Computed values

- bare (10-10) face of GaN, Al atom (in C2H5Al; bonded to C, and to 2 N and Ga of the surface) of reacted AlEt3 (split into C2H5Al (on Ga and N) and 2 × C2H5 (on Ga)), θ = 1.01 nm⁻²: HSE06 ΔSCF on r2SCAN+rVV10 geometries (remark: not checked against measurements; other products may be lower) shift in Al 2p3/2 binding energy from that of Al bonded to 3 C in triethylaluminium vapour 0.20 eV
- fully NH-covered TiN(111), with NH on the N sites that continue the bulk lattice, Al atom (bonded to O and 2 C, and to N of the surface) of intact adsorbed AlMe2(OiPr), θ = 1.08 nm⁻²: PBEsol ΔSCF on r2SCAN+rVV10 geometries (remark: not checked against measurements; an idealized termination; the hole is probably overscreened in this small cell) core-level Al 2p3/2 binding-energy shift (relative to Al bonded to O and 2 C in gaseous AlMe2(OiPr), after adding the adsorbate-free surface's work function) -3.86 eV
- amorphous InGaZnO4 with 6.9 OH per nm², Al atom (in AlCl; bonded to Cl, and to 3 O of the surface) of the adsorbed product of the step O-H* + O-AlMeCl* → (O)2AlCl* + CH4 (earlier: AlMe2Cl monomer binds at O-H and loses Me as CH4), coverage 0.86 per nm²: HSE06 ΔSCF on r2SCAN+rVV10 geometries (remark: not checked against measurements; one small patch, and a learned potential made the glass; the surface is metastable, as it has a lower form; the product may have lower forms) Al 2p3/2 core-level shift (CLS) referenced to Al coordinated by 2 C and Cl in the free AlMe2Cl molecule -2.10 eV
- bare Cu(111), Al atom (bonded to 3 Cl, and to 3 Cu of the surface) of intact adsorbed Al2Cl6, coverage 1.14 per nm²: r2SCAN ΔSCF on r2SCAN+rVV10 geometries (remark: not checked against measurements; partly dissociated, with a bond stretched by over 18%; at best metastable, as a reacted form is lower) XPS chemical shift of Al 2p3/2 vs. Al bonded to 4 Cl in Al2Cl6(g) (adsorbate-free surface work function added) -3.67 eV, initial-state Al 2p3/2 binding energy shift (vs. Al bound to 4 Cl in gaseous Al2Cl6, work function of the adsorbate-free surface added) -0.87 eV, final-state (FS) term of the Al 2p3/2 CLS (ref. Al bound to 4 Cl in Al2Cl6 gas, adsorbate-free surface WF added) -2.80 eV
- SiO2(101) (α-cristobalite, single SiOH: 4.9 nm⁻²), Al atom (in CH3AlClO3; bonded to C and Cl, and to 2 O of the surface) of the adsorbed product of the step O-AlMeCl* + O3 → O-AlCl(CH2-OOOH)* (earlier: AlMe2Cl monomer binds at O-H and loses Me as CH4), θ = 0.61 nm⁻²: PBEsol ΔSCF on r2SCAN+rVV10 geometries (remark: not checked against measurements; the product may have lower forms) Al 2p3/2 core-level shift (CLS) referenced to Al coordinated by 2 C and Cl in the free AlMe2Cl molecule -0.33 eV
- hydroxylated α-Al2O3(0001) termination with 15.3 μ-OH/nm², Al atom (bonded to 3 O, and to O of the surface) of intact adsorbed Al(OMe)3, θ = 0.73 nm⁻²: r2SCAN ΔSCF on r2SCAN+rVV10 geometries (remark: not checked against measurements) core-level Al 2p3/2 binding-energy shift (relative to Al bonded to 3 O in gaseous Al(OMe)3) -1.91 eV, initial-state part of the Al 2p3/2 shift (relative to Al bonded to 3 O in gaseous Al(OMe)3) -0.88 eV, final-state (screening) part of the Al 2p3/2 shift (relative to Al bonded to 3 O in gaseous Al(OMe)3) -1.03 eV
- W(110) with one threefold-site O atom per two top-layer W atoms (2×1 periodicity), Al atom (in C2H6Al; bonded to 2 C, and to 2 O of the surface) of the adsorbed product of the step AlMe3 → AlMe2* + Me*, θ = 0.88 nm⁻²: PBEsol ΔSCF on r2SCAN+rVV10 geometries (remark: not checked against measurements; the product may have lower forms) core-level Al 2p3/2 binding-energy shift (relative to Al bonded to 3 C in gaseous AlMe3, after adding the adsorbate-free surface's work function) -0.92 eV
- bare (110) face of RuAl, surface Al atom (bonded to 6 Ru and 3 Al, and to Ru of the adsorbate; 0.2 Å below the adsorbate-free surface's top heavy atom; one of 2 alike) beside intact adsorbed (benzene)(1,3-cyclohexadiene)ruthenium, θ = 1.00 nm⁻²: RPBE ΔSCF on r2SCAN+rVV10 geometries (remark: its lab check passed, but had no case like this; partly dissociated, with a bond stretched by over 18%; at best metastable, as a reacted form is lower) Al 2p3/2 CLS relative to the substrate component -0.09 eV
- bare (110) face of NiAl, surface Al atom (bonded to 6 Ni and 2 Al, and to Cl of the adsorbate; 0.1 Å above the adsorbate-free surface's top heavy atom) beside intact adsorbed WOCl4, θ = 1.08 nm⁻²: PBEsol ΔSCF on r2SCAN+rVV10 geometries (remark: its lab check passed, but had no case like this; partly dissociated, with a bond stretched by over 18%) Al 2p3/2 CLS relative to the substrate component 0.37 eV
- AlN(0001) with 0.75 F per top-layer Al atom, surface Al atom (bonded to 3 N, and to Cl of the adsorbate; 1.9 Å below the adsorbate-free surface's top heavy atom) beside reacted SiH2Cl2 (split into ClH2Si (on Al and F) and Cl (on Al)), θ = 1.00 nm⁻²: HSE06 ΔSCF on r2SCAN+rVV10 geometries (remark: its lab check passed, but had no case like this; the slab has an unscreened polarization field; the slab's own field lowers the top's lines by roughly 0.55 eV against the substrate's; other products may be lower) Al 2p3/2 CLS relative to the substrate component 0.51 eV